Simulation summary

1. Na₂LiSn (space group P6₃/mmc): PET-OMat-S (machine-learned potential) bulk modulus 20 GPa
2. KLiZnS2 (space group I-4m2): GGA-PBEsol formation energy -1.1 eV per atom
3. Hf₄Zr₄SiCN₆ (space group P2/m): GGA-PBEsol theoretical band gap 0.0 eV
4. Sb₂As₂P₃I₃, free-standing 2D crystal: GGA-PBEsol (remark: doubtful: it includes the strain energy of another functional's geometry) energy of mixing from As4P3I3 and Sb4P3I3 as such sheets -7.612 meV/atom
5. SiGe₃C₄ (space group P4̄3m): GW (G₀W₀@PBE) theoretical band gap 2.4 eV
6. WHfO4 (space group Pmn21), (100) surface, 6.1 Å film: GGA-PBE electron affinity 3.4 eV
7. Heusler ZrCu₂Al (space group Fm3̄m), (110) surface plane, slab thickness = 8.7 Å: GGA-PBEsol surface energy 1.9 J/m²
8. VSn2S6 (space group C2/m), sheet, 2 layers: LDA work function 6.1 eV
9. In₂Ga₂AlP₅ (space group R3m): GGA-PBEsol bulk modulus 76 GPa
10. tetrataenite (NiFe), (110) surface plane, slab thickness = 10.5 Å: GGA-PBE (remark: doubtful: it includes the strain energy of another functional's geometry) surface energy 2.4 J/m²
11. Ga₂SeS (space group P6̄m2), neutral Vac_{Ga} (next to 1 Ga and 3 S), cell size N_atoms = 32: PBE+D3(BJ) mean outward shift of the defect site's first shell of neighbours 0.125 Å, largest shift of a host atom 1.100 Å
12. ZrTiNb₂N₄ (space group C2/m): GGA-PBE volume 11 Å³ per atom
13. Si₃C (space group R3m), Al_{Si} (next to 3 C), 1 of 21 replaced: rev-vdW-DF2 (remark: doubtful: it includes the strain energy of another functional's geometry) substitution energy -1.4 eV
14. Pb4HfTiSn2O12 (space group I4mm): PBEsol+U (remark: doubtful: it includes the strain energy of another functional's geometry) energy of mixing from Pb2TiSnO6 and Pb2HfSnO6 in the P4mm structure 0.132 meV/atom
15. Ga3P2As (space group P1): GGA-PBEsol lattice constant a 3.886 Å, lattice constant b 6.399 Å, lattice constant c 10.27 Å
16. LiAu₃ (space group Pm3̄m), (111) surface plane, slab thickness = 9.2 Å: MS2 (remark: doubtful) density of states within about 0.2 eV of the Fermi level 0.286 states/eV per atom